Ag$_2$SrCdCl$_6$ (space group R3, no. 146) by MS1 → calculated direct band gap 2.663 eV